{"compound": "ZnInGaO4", "space_group": "R3m", "system": "Bi on In's site", "method": "r²SCAN with HSE06 band edges", "remark": "spin-orbit coupling matters here, and is left out; a charge may not be stable; the host's gap may be too narrow", "charge-state transition level (2+/+) referenced to the VBM [eV]": 1.42, "charge-state transition level (2+/+) under the CBM [eV]": 1.61, "charge-state transition level (+/0) referenced to the VBM [eV]": 1.62, "donor ionization energy (+/0) [eV]": 1.41}
{"compound": "4H-SiC", "system": "B-B pair (B_C–B_Si), charge-state-specific ground-state geometry", "method": "HSE06", "remark": "the pair may not be bound; not checked against measurements", "charge-state transition level (-/2-) referenced to the VBM [eV]": 1.79, "pressure coefficient of ε(-1/-2) − EV [meV/GPa]": 3, "pressure coefficient of EC − ε(-1/-2) [meV/GPa]": 0}
{"compound": "monoclinic HfO2", "space_group": "P21/c", "system": "interstitial H next to interstitial H, net spin 0 μB at charge 0 and 1 μB at charge -1", "method": "DD-r²SCAN", "remark": "one charge is never the lowest (negative U)", "acceptor ionization energy (0/-) [eV]": 6.04, "charge-state transition level (0/-) under the CBM [eV]": 0.54}
{"compound": "beta-Si3N4", "system": "Al interstitial", "method": "DD-RSH-CAM", "remark": "a lower state may be missing; the guest may have taken a host atom's site; this method missed its lab check", "charge-state transition level (+/0) referenced to the VBM [eV]": 3.81, "donor ionization energy (+/0) [eV]": 3.08, "acceptor ionization energy (0/-) [eV]": 4.86, "charge-state transition level (0/-) under the CBM [eV]": 2.02, "charge-state transition level (-/3-) referenced to the VBM [eV]": 5.72, "charge-state transition level (-/3-) under the CBM [eV]": 1.16}
{"compound": "Pd on Se's site in free-standing monolayer 2H-WSe2", "method": "HSE06", "remark": "a charge is only barely stable; such values missed their lab check", "acceptor ionization energy (0/-) [eV]": 1.99, "charge-state transition level (0/-) under the CBM [eV]": 0.09, "charge-state transition energy E(0/-1) on the absolute vacuum scale [eV]": -3.49}
{"compound": "BN", "space_group": "F-43m", "system": "W interstitial", "method": "G0W0@r²SCAN + r²SCAN relaxation energies", "remark": "a lower state may be missing; not converged with the cell's size; spin-orbit coupling matters here, and is left out; less sure for a partly filled d or f shell; a charge may not be stable; the host's gap may be too narrow; not checked against measurements", "charge-state transition level (0/2-) referenced to the VBM [eV]": 5.97}
{"compound": "2H-MoS2", "system": "B interstitial", "method": "DD-RSH-CAM", "remark": "a lower state may be missing; a charge may not be stable; this method missed its lab check", "charge-state transition level (3+/+) referenced to the VBM [eV]": 0.06, "charge-state transition level (3+/+) under the CBM [eV]": 1.41}
{"compound": "α-quartz SiO2", "space_group": "P3_221", "system": "C atom occupying an O lattice site, charge-state-specific ground-state geometry", "method": "r2SCAN", "remark": "not checked against measurements", "acceptor ionization energy (0/-) [eV]": 4.22, "pressure coefficient of ε(0/-1) − EV [meV/GPa]": -8, "pressure coefficient of EC − ε(0/-1) [meV/GPa]": 101}
{"compound": "tin adatom on a single layer of SnO in vacuum, with no substrate", "method": "r²SCAN+rVV10", "remark": "such values missed their lab check", "acceptor ionization energy (0/-) [eV]": 2.52, "charge-state transition level (0/-) under the CBM [eV]": 0.90, "charge-state transition energy E(0/-1) on the absolute vacuum scale [eV]": -3.34, "charge-state transition level (-/2-) referenced to the VBM [eV]": 3.44, "charge-state transition level (-/2-) under the CBM [eV]": -0.02, "charge-state transition energy E(-1/-2) on the absolute vacuum scale [eV]": -2.42}
{"compound": "wurtzite GaN", "space_group": "P6_3mc", "system": "Sc-vacancy pair (Sc_Ga–Va_Ga), μ_tot(q = -2) = 1 μB, μ_tot(q = -3) = 0 μB", "method": "r2SCAN", "remark": "this method missed its lab check", "charge-state transition level (2-/3-) referenced to the VBM [eV]": 1.68, "charge-state transition level (2-/3-) under the CBM [eV]": 0.69}
{"compound": "B-Nb2O5", "space_group": "C2/c", "system": "Ru interstitial", "method": "DD-RSH-CAM", "remark": "a lower state may be missing; less sure for a partly filled d or f shell; this method missed its lab check", "charge-state transition level (2+/+) referenced to the VBM [eV]": 4.31, "charge-state transition level (2+/+) under the CBM [eV]": 0.65}
{"compound": "corundum (Al2O3)", "system": "Rh atom occupying an Al lattice site, charge-state-specific ground-state geometry", "method": "HSE06", "remark": "not checked against measurements", "acceptor ionization energy (0/-) [eV]": 5.37, "pressure coefficient of ε(0/-1) − EV [meV/GPa]": 25, "pressure coefficient of EC − ε(0/-1) [meV/GPa]": 26}
{"compound": "monoclinic ZrO2", "space_group": "P2_1/c", "system": "F atom occupying an O lattice site, charge-state-specific ground-state geometry", "method": "HSEsol", "remark": "not checked against measurements", "charge-state transition level (+/0) referenced to the VBM [eV]": 5.12, "pressure coefficient of ε(+1/0) − EV [meV/GPa]": 23, "pressure coefficient of EC − ε(+1/0) [meV/GPa]": -16}
{"compound": "diamond cubic Si", "space_group": "Fd-3m", "system": "B-In pair (B_Si–In_Si), charge-state-specific ground-state geometry", "method": "DD-r²SCAN", "remark": "the spin is unsure", "acceptor ionization energy (0/-) [eV]": 0.21, "pressure coefficient of ε(0/-1) − EV [meV/GPa]": -8, "pressure coefficient of EC − ε(0/-1) [meV/GPa]": -9}